Calculated properties

We ran HSE06 on CuBC$_4$N$_4$ (P$\bar{4}$3m) (-2.4% biaxial strain in (001), no Poisson relaxation) and found that its theoretical smallest direct gap is 5.059 eV.

We ran LDA on SnPb$_2$S$_3$ (P$\bar{3}$m1) and found that its atomic volume is 24 Å3/atom.

When BaAsF (Cmcm) (+2% biaxial strain in (001), no Poisson relaxation) is calculated with rev-vdW-DF2 (remark: doubtful), the average DOS within approximately ±0.2 eV of the Fermi level is 0.180 states/eV per atom.

We ran r2SCAN on Al$_2$B$_3$P$_4$N (R3m) and found that its average DOS within approximately ±0.2 eV of the Fermi level is 0.052 states/eV per atom.

When ScYRb$_2$S$_4$ (P2/m) is calculated with HSE06, the theoretical bandgap is 3.0 eV.

We ran PBEsol on Ag$_7$Co (Fmmm) and found that its atomic volume is 16 Å3/atom.

We ran HSE06 on PtNiF$_6$ (R$\bar{3}$) and found that its heat of formation is -1.9 eV atom⁻¹.

When TaTiHf2Nb2Si4 (P2/m) is calculated with LDA (remark: doubtful: it includes the strain energy of another functional's geometry), the heat of formation is -0.8 eV atom⁻¹.

When Mg$_4$Si$_3$GeN$_8$ (P1) (ε_[010] = +1.2%, uniaxial) is calculated with r2SCAN, the minimum optical phonon frequency ω$_{min}$ at the Γ point (imaginary modes negative) is 195.4 cm^-1, the orientationally averaged electronic relative permittivity ε$_r$,∞ is 4.214 and the static refractive index n(0) averaged over directions is 2.053.

We ran r2SCAN+D3(BJ) on NSe$_2$ (Im$\bar{3}$) (remark: without LO-TO splitting) and found that its highest optical phonon frequency at Γ is 1032 cm^-1.

When AlSiO$_3$ (P$\bar{3}$1m) is calculated with PBEsol+D3(BJ), the hole eff. mass (directional harmonic avg.) is 0.837 m0.

When TlCs$_4$I$_4$Cl (I4) (ε_[100] = +1.6%, uniaxial) is calculated with HSE06, the atomic volume is 55 Å3/atom.

We ran HSE06 on Ag$_3$SiF$_7$ (Cm) (+4.5% equibiaxial strain in (100)) and found that its theoretical smallest direct gap is 3.405 eV.

When A15 Nb$_3$Si (+3% biaxial strain in (001), no Poisson relaxation) is calculated with MS2, the average DOS within approximately ±0.2 eV of the Fermi level is 1.316 states/eV per atom.

When In$_3$Hg$_2$Na$_3$Te$_8$ (P$\bar{4}$) (at 1.5 GPa) is calculated with rev-vdW-DF2, the theoretical bandgap is 0.6 eV.

We ran HSE06 on IrKS$_2$ (P$\bar{3}$m1) and found that its theoretical bandgap is 2.4 eV.

We ran MACE-MPA-0 (machine-learned potential) on Na2SrSnBr6 (R3) and found that its single-crystal elastic constant C44 is 8.92 GPa, its Poisson's ratio (Hill) is 0.331, its aggregate compressional wave velocity V$_P$ is 2.822 km s⁻¹, its S-wave velocity of the polycrystalline material is 1.418 km s⁻¹ and its elastic-constant Debye temperature T$_D$ is 145.6 K.

We ran HISS+SOC on NbCd2 (P6/mmm) and found that its average DOS within approximately ±0.2 eV of the Fermi level is 0.544 states/eV per atom and its Fermi-surface average of v$_F$ is 2.992 10⁵ m/s.

When Sr2Ag3In (Cm) (at 3 GPa) is calculated with r2SCAN+SOC, the atomic volume is 25 Å3/atom.

We ran r2SCAN on ZnNbHfC (P$\bar{3}$m1) and found that its density is 9.399 g/cm³, its mean nearest-neighbour (NN) spacing is 2.384 Å, its a-axis lattice constant is 3.204 Å, its unit-cell parameter c is 13.86 Å and its mean Zn-site bond distance (CN = 12) is 3.054 Å.

When NaHF$_2$ (R$\bar{3}$m) is calculated with HSE06+BSE, the binding energy E$_{bind}$ of the lowest momentum-direct exciton is 2.485 eV, the lowest optically allowed excitonic transition energy is 7.170 eV and the refractive index at 589 nm including excitonic effects is 1.361. Experiment gives it a refractive index of 1.26 (at 589 nm, middle principal value).

When Al$_2$ZrSr$_3$O$_9$ (P$\bar{3}$m1) is calculated with LDA, the average DOS within approximately ±0.4 eV of the Fermi level is 0.553 states/eV per atom.

We ran r2SCAN on SrCaZnAs2 (Cmc21) (+1.6% biaxial strain in the (100) plane) (remark: without LO-TO splitting) and found that its highest optical phonon frequency at Γ is 249 cm^-1.

When Ti$_2$ZrHfN$_4$ (I4/mmm) is calculated with PET-OMAD-S (machine-learned potential), the single-crystal elastic constant C44 is 115.5 GPa, the Poisson's ratio (Hill) is 0.259, the aggregate compressional wave velocity V$_P$ is 7.543 km s⁻¹, the S-wave velocity of the polycrystalline material is 4.301 km s⁻¹ and the elastic-constant Debye temperature T$_D$ is 649.0 K.

When ZnCdCu$_2$O$_4$ (I$\bar{4}$2m) is calculated with HSE06, the atomic volume is 11 Å3/atom.

We ran r2SCAN on InZnNO (Pmc2$_1$) (remark: without LO-TO splitting) and found that its highest optical phonon frequency at Γ is 579 cm^-1.

When Zn$_5$STe$_4$ (I$\bar{4}$m2) is calculated with PBEsol, the single-crystal elastic constant C13 is 43.37 GPa, the single-crystal elastic constant C33 is 74.16 GPa, the single-crystal elastic constant C44 is 33.45 GPa, the Poisson's ratio (Hill) is 0.299, the aggregate compressional wave velocity V$_P$ is 3.985 km s⁻¹ and the S-wave velocity of the polycrystalline material is 2.134 km s⁻¹.

We ran PET-OMat-S (machine-learned potential) on Hg$_3$SSe$_2$ (I$\bar{4}$m2) (in the unit cell of Cd$_3$SSe$_2$) and found that its minimum optical phonon frequency ω$_{min}$ at the Γ point (imaginary modes negative) is 20.61 cm^-1.

When LiMgHgBi (F-43m) is calculated with WC, the minimum optical phonon frequency ω$_{min}$ at the Γ point (imaginary modes negative) is 66.62 cm^-1.

When kesterite SnZnCu$_2$S$_4$ (ε_[001] = -3%, uniaxial) is calculated with vdW-DF-cx (remark: doubtful: the gap is so narrow that the bands may be crossed or inverted), the theoretical smallest direct gap is 0.143 eV.

When Mo$_2$S$_2$SeTe (P3m1) is calculated with r2SCAN+rVV10 (remark: without LO-TO splitting), the highest optical phonon frequency at Γ is 383 cm^-1.

We ran BEEF-vdW on WMoTa$_{10}$ (C2/m) and found that its atomic volume is 18 Å3/atom.